formula & system & method & magnitude of the imaginary wavenumber [cm⁻¹] & total Hirshfeld charge of the reactant 1 fragment [e] \\
\hline
transition state of the gas-phase protolysis Rh(MeCp)(chd) + CH3CH2OH → Rh(CH3CH2O)(chd) + MeCpH & singlet path; MeCpH: 1-methylcyclopentadiene, chd: 1,3-cyclohexadiene & ωB97X-D3(BJ) & 1144 & 0.11 \\
transition-state structure for vapor-phase formation of W(NH2)F5 and SiF(OSiH3)3 from WF6 and Si(NH2)(OSiH3)3 & singlet path, step 1 of 2; second reactant: a molecular model of an amino group on oxide; surface modeled: silicon oxynitride & ωB97X-D3(BJ) & 60 & -0.04 \\